Crystal	Case	Functional	Remark	Result
InGaZnO4 in a low-density amorphous state at 5.53 g/cm³	Ga atom (bonded to 4 O at 1.83 to 1.90 Å) (the highest in coupling of 4 such), undefected host, quenched structure no. 2	LAK on r2SCAN geometries	such values missed their lab check; a learned potential made the glass	C_Q (e²qQ/h) of ⁷¹Ga 23.2 MHz
solid Ga(C8H19N2)Cl2 (C8H19N2 has SMILES CN(C)CC[N-]C(C)(C)C)	molecular crystal, space group P21, 2 formula units per primitive cell, hypothetical packing copied from the Al analogue	rev-vdW-DF2	-	dens. 1.515 g/cm^3; unique-axis length 9.153 Å